DFT results

At the HSE06-D3(BJ)//r²SCAN+rVV10 level, the reaction BH3(g) → BH2* + H* (dissociative adsorption) at two bonded surface atoms (bare C and bare C) on otherwise H-covered diamond(110) (1.07 nm² cell) (remark: not checked against measurements) shows an adsorption energy prior to reaction, negative for binding of -1.51 eV and an E(product) − E(separated reactants) of -3.31 eV.